At the vdW-DF level, Cu3Ba2 in R-3m (remark: doubtful: it includes the strain energy of another functional's geometry) shows a formation energy of -0.1 eV atom⁻¹.